| compound | case | theory | remark | thermodynamically stable charge state with the Fermi level at the Si valence band maximum [e] | stable charge state with the Fermi level at the conduction band minimum of Si [e] |
|---|---|---|---|---|---|
| interstitial Ti near the interface of SiO2 on Si(001) (model 2) | 1.0 Å into the Si from interface 1, bonded to 3 O + 1 Si at charge +2, bonded to 3 O + 1 Si at charge -1 | HISS | one site in one model; shallow levels aren't counted | 1 | -1 |
| interstitial H near the interface of HfSiO4 on Si(001) | 0.2 Å into the amorphous HfSiO4 from interface 1, the upper (001) face of Si against HfSiO4, bonded to 1 Hf + 1 Si at charge +1, bonded to 1 Si at charge -1 | TASK | one site in one model; shallow levels aren't counted; includes a wider rearrangement of the stack | 1 | -1 |